Calculated properties

SiHI2 adspecies on the Si termination of Mo5Si3(110) by RPBE//rev-vdW-DF2 (remark: the same calculation in rev-vdW-DF2 missed its lab check) => formation energy (against HI(g), SiH4(g) and H2(g)) -2.13 eV
C interstitial near the amorphous Al2O3/amorphous InGaZn4O7 interface, 1.8 Å into the amorphous InGaZn4O7 from interface 1, bonded to 3 O at charge +4, bonded to 1 O + 2 Zn at charge 0, Fermi level at the VBM of amorphous InGaZn4O7, against graphite by HSE06 (remark: one site in one model; a lower electronic state wasn't relaxed; not checked against measurements) => formation energy (charge 0) 4.85 eV
CHCHCCHCCHCH adsorbed on η2-CuAl(001) terminated by Al and Cu (axes b < c < a) by rev-vdW-DF2 (remark: this method missed its lab check) => formation energy (against CH4(g) and H2(g)) 8.30 eV
interstitial O in non-crystalline InGaZnO4, at a site where it rests at charge 0 as a peroxide ion, with O bonded to Ga at 2.05 Å, and O bonded to In at 2.15 Å, In at 2.21 Å, In at 2.65 Å, Fermi level at the conduction band minimum, against ½O2 by HSE06 (relaxed in HSE06) (remark: a learned potential made the glass; not checked against measurements, and a related check on crystals missed; one site in one model; includes a lasting rearrangement of the glass) => formation energy (charge -2) -0.57 eV
V_O defect in amorphous In-Sn oxide, In/Sn = 5/1, 10-site average, 4 In around the O site, Fermi level at the CBM, chemical potential from ½O2 by HSE06 (remark: a learned potential made the glass; not checked against measurements) => formation energy (charge +2) 1.56 eV
Cl_i in a-Ga-Zn-O (Ga:Zn = 2:1), site average, EF at the conduction-band edge, referenced to ½Cl2 by HISS (remark: a learned potential made the glass; not checked against measurements) => formation energy (charge -1) -1.84 eV
COOH adsorbed on Ir(111) precovered with 1.9 hfac per nm², 1.61 nm² cell, hfac: hexafluoroacetylacetonate by optB88-vdW//rev-vdW-DF2 (remark: the same calculation in rev-vdW-DF2 missed its lab check on clean surfaces) => formation energy (against H2O(g), CH4(g) and H2(g)) 1.09 eV
atomic H adsorbed on Ru/Si-terminated CsCl-type RuSi(110) precovered with 12.3 H per nm², periodic surface cell of 0.97 square nanometres by RPBE//rev-vdW-DF2 (remark: the same calculation in rev-vdW-DF2 missed its lab check on clean surfaces) => formation energy (against H2(g)) 0.07 eV, change in adsorption energy from the clean surface (positive if weaker) 0.16 eV
CH3CH2CH2 adsorbate on Al/Cu-terminated θ-phase CuAl2(101) by rev-vdW-DF2 (remark: this method missed its lab check) => formation energy (against CH4(g) and H2(g)) 1.50 eV
atomic N adsorbed on Ru(0001) precovered with 1.3 dmpd per nm², 1.59 nm² cell, dmpd: 2,4-dimethylpentadienyl by RPBE//rev-vdW-DF2 (remark: the same calculation in rev-vdW-DF2 missed its lab check on clean surfaces) => formation energy (against NH3(g) and H2(g)) 0.04 eV
vacant O site near the boundary between non-crystalline ZrO2 and non-crystalline Al2O3, 4.1 Å deep in a-Al2O3 from interface 1, bonded to 3 Al, for EF at the valence band edge of a-ZrO2 and O2 molecules as the reservoir by HSE06 (remark: one site in one model; a nearby site is lower; a lower state of another sort isn't counted; a lower structure may be missing; not checked against measurements) => formation energy (charge +2) -1.81 eV
interstitial O near the interfaces of the HfO2/SiO2 stack on Si(110), 3.5 Å into the amorphous HfO2 from interface 3, the second interface of SiO2 with HfO2, bonded to 1 Hf + 1 Si at charge 0, bonded to 2 Hf + 1 Si at charge -2, Fermi level at the VBM of Si, against O2 molecules by HSE06 (remark: one site in one model; the defect moves or rebonds away from this site; not checked against measurements) => formation energy (charge 0) 0.56 eV
cubic RuAl (ruthenium monoaluminide) (Pm-3m), neutral vacant Ru site by r2SCAN (remark: not checked against measurements) => formation energy (against bulk Ru) 1.78 eV
orthorhombic IrSi (iridium monosilicide) (Pnma), neutral vacant Ir site by optB86b-vdW on r2SCAN geometries (remark: not checked against measurements) => formation energy (against bulk Ir) 1.65 eV
near-interface H_i at the GaN(1-100)/Si3N4 interface, 2.2 Å into the GaN from interface 2, bonded to 1 N at charge +1, bonded to 3 Ga at charge -1, Fermi level at the VBM of GaN, against H2 molecules by HSE06 (remark: one site in one model; its rebonding leaves an atom further out short of a bond; the defect moves or rebonds away from this site; the H stays a proton, with its electrons on the stack's own atoms; not checked against measurements) => formation energy (charge 0) 1.99 eV
In vacancy near the pseudomorphic In0.5Ga0.5As/InP(001) interface, 0.8 Å into the InP from interface 1, at a site bonded to 2 As + 2 P, Fermi level at the VBM of In0.5Ga0.5As, against tetragonal In by HISS (remark: one site in one model; the defect moves or rebonds away from this site; not converged with the cell's size; a hybrid's energy for a metal is a doubtful reference; not checked against measurements) => formation energy (charge +1) 3.41 eV